LuScN2 (R3m)
functional: r²SCAN+D3(BJ)
remark: doubtful: it includes the strain energy of another functional's geometry
formation energy: -2.19 eV/atom

Nb2Co3Cu (R-3m)
functional: hybrid DFT (HSE06)
remark: doubtful: the cells may be in different spin or electronic states, so their differences needn't come from the stated change
formation energy: 0.40 eV/atom